Computed values

r2SCAN meta-GGA predicts that tetragonal SnRh9Hf2 (P4/mmm) has a volume of 15.1 Å³/atom.
r2SCAN meta-GGA predicts that orthorhombic Zn4LaBa (Imm2) has a colour CIELAB (L*) of 84, a colour CIELAB (a*) of -5, a colour CIELAB (b*) of 7 and a colour CIELAB (C*) of 8.
r2SCAN meta-GGA predicts that tetragonal RhNi4Y2Ge3 (P-4m2) has a reflectance (450 nm) of 48 %, a reflectance (550 nm) of 54 %, a reflectance (633 nm) of 57 % and a reflectance (650 nm) of 57 %.
r2SCAN meta-GGA gives monoclinic Ga3In2Zn2 (C2/m) a formation energy of 0.09 eV/atom.
r2SCAN meta-GGA gives LaY3Sc4O12 (Pm) a bulk over shear modulus of 2.01, a longitudinal sound speed of 7.52 km/s, a transverse sound speed of 4.12 km/s, a mean sound speed of 4.59 km/s, a Debye temperature of 588 K and a minimum lattice thermal conductivity of 1.6 W/(m K).
r2SCAN meta-GGA gives trigonal Co3Fe2Ge (P-3m1) a mean Bader charge (Fe) of 0.37 e, a mean Bader charge (Co) of -0.19 e and a mean Bader charge (Ge) of -0.17 e.
r2SCAN + spin-orbit coupling gives monoclinic C6H8Ag5N3O11S2 (C2/m) a valence spin splitting of 0.00 meV, a valence spin splitting coefficient α of 0.00 eV Å, a conduction spin splitting of 0.00 meV and a conduction spin splitting coefficient α of 0.00 eV Å.
r2SCAN meta-GGA gives tetragonal IrNi3 (I4/mmm) (remark: metallic, and in good metals electrons carry most of the heat) a bulk over shear modulus of 2.22, a longitudinal sound speed of 5.43 km/s, a transverse sound speed of 2.88 km/s, a mean sound speed of 3.22 km/s, a Debye temperature of 423 K and a minimum lattice thermal conductivity of 1.2 W/(m K).
r2SCAN meta-GGA gives monoclinic Ga3Ni2Co3 (Pm) a volume of 11.8 Å³/atom.
r2SCAN+rVV10 gives orthorhombic C5H7N3 (P212121) an energy above hull of 127 meV/atom, a cohesive energy of 4.72 eV/atom and a density of 1.47 g/cm³.
r2SCAN+rVV10 predicts that triclinic C10H10N4O (P-1) has an energy above hull of 221 meV/atom, a cohesive energy of 4.98 eV/atom and a density of 1.52 g/cm³.
r2SCAN meta-GGA predicts that chinleite-(Nd) (NaNd(SO4)2·H2O) has a mean electron effective mass of 0.59 m_e.
r2SCAN+rVV10 predicts that triclinic C8H20N6NiS2 (P-1) has an electrons per atom (filled shells, Ni 3d) of 8.7, a band centre from the valence band top (filled shells, Ni 3d) of -1.21 eV, an electrons per atom (filled shells, C 2p) of 2.8, a band centre from the valence band top (filled shells, C 2p) of -6.23 eV, an electrons per atom (filled shells, N 2p) of 3.4 and a band centre from the valence band top (filled shells, N 2p) of -5.39 eV.
r2SCAN meta-GGA gives triclinic Au4CuPd7 (P-1) a field gradient Vzz (Cu) of -0.55 ×10²¹ V/m², a field gradient's asymmetry (Cu) of 0.52, a quadrupole coupling size (Cu) of 2.94 MHz and a highest NQR line (Cu) of 1.54 MHz.
r2SCAN meta-GGA predicts that orthorhombic Sc4GeSiN (Cmcm) has a plasma frequency of 2.16 eV, a rms Fermi velocity of 2.14 ×10⁵ m/s, a resistivity times mean free path of 25.5 ×10⁻¹⁶ Ω m², a lowest plasma frequency of 1.96 eV, a highest plasma frequency of 2.26 eV and a resistivity times mean free path along best axis of 23.1 ×10⁻¹⁶ Ω m².
r2SCAN meta-GGA predicts that tetragonal Cu2HfSc (P4/mmm) has a theoretical band gap with spin-orbit coupling of 0.00 eV.
r2SCAN+rVV10 predicts that C14H16N2OPd (P-1) has an energy above hull of 189 meV/atom, a cohesive energy of 4.84 eV/atom and a density of 1.80 g/cm³.
r2SCAN meta-GGA gives orthorhombic PdRu5Y6 (Immm) a resistivity times mean free path along worst axis of 13.8 ×10⁻¹⁶ Ω m².
r2SCAN meta-GGA predicts that tetragonal RuNbLa (P4/nmm) has a resistivity times mean free path along worst axis of 11.2 ×10⁻¹⁶ Ω m².
r2SCAN shifted to the HSE06 gap predicts that orthorhombic PbCuVO5H (Pnma) has a refractive index at 589 nm (along a) of 2.16, a refractive index at 589 nm (along b) of 2.14 and a refractive index at 589 nm (along c) of 2.23.
r2SCAN shifted to the HSE06 gap predicts that trigonal ThNaKF6 (P-3) has a refractive index at 589 nm (across c) of 1.48 and a refractive index at 589 nm (along c) of 1.49.
r2SCAN+U gives CuInVO5 (P21/c) an electrons per atom (filled shells, Cu 3d) of 9.2, a band centre from the valence band top (filled shells, Cu 3d) of -3.17 eV, an electrons per atom (filled shells, In 5s) of 0.5, a band centre from the valence band top (filled shells, In 5s) of -5.21 eV, an electrons per atom (filled shells, In 5p) of 0.7 and a band centre from the valence band top (filled shells, In 5p) of -3.77 eV.
r2SCAN + spin-orbit coupling gives monoclinic CdRb2P2Se6 (P21/c) a r2SCAN gap with the coupling of 2.24 eV. As measured, it has an optical gap of 2.66 eV (monoclinic, single crystal, single-crystal transmission).
r2SCAN meta-GGA predicts that monoclinic Cr2NiS4 (C2/m) has a net magnetic moment of 0.00 μB/atom.
r2SCAN meta-GGA predicts that tetragonal Y5BS4 (I4/m) has a resistivity times mean free path along worst axis of 22.8 ×10⁻¹⁶ Ω m².
HSE06 hybrid DFT predicts that Ca5SeS4 (C2/m) has a theoretical band gap of 3.23 eV.
HSE06 hybrid DFT predicts that 8H-MnBaO3 has a theoretical band gap of 3.48 eV.
r2SCAN meta-GGA gives orthorhombic ScCuSrS3 (Cmcm) a shear modulus of 34.1 GPa, a Young's modulus of 87.4 GPa, a Poisson ratio of 0.28, a density of 4.03 g/cm³, a hydrostatic bulk modulus of 66.3 GPa and a universal anisotropy index of 2.1.
r2SCAN meta-GGA predicts that monoclinic GaTlF4 (C2/c) has a nearest neighbours (Ga–F) of 1.84 Å and a nearest neighbours (Tl–F) of 2.65 Å.
r2SCAN meta-GGA predicts that orthorhombic Al3Pd4Sc2 (Cmce) has a field gradient Vzz (Sc) of 1.57 ×10²¹ V/m², a field gradient's asymmetry (Sc) of 0.60, a quadrupole coupling size (Sc) of 8.33 MHz and a highest NQR line (Sc) of 1.72 MHz.
r2SCAN+rVV10 predicts that monoclinic TaTi2Te6 (C2/m) has a formation energy of -0.69 eV/atom.
r2SCAN meta-GGA predicts that hexagonal WP (P-6m2) has a states at the Fermi level of 0.36 per eV per atom.